| Crystal | Symmetry | Theory | Principal refractive index difference n_z − n_y (n_x ≤ n_y ≤ n_z) |
|---|---|---|---|
| orthorhombic YSeCl | Pmmn | derived from perturbation theory for the dielectric response (r2SCAN) | 0.166 |
| TlHgF2 | C2/m | derived from perturbation theory for the dielectric response (r2SCAN) | 0.245 |
| orthorhombic Pt2TeCl2 | Ibam | derived from perturbation theory for the dielectric response (r2SCAN) | 0.670 |
| monoclinic BiSeCl (bismuth selenide chloride) | C2/m | derived from perturbation theory for the dielectric response (r2SCAN) | 0.185 |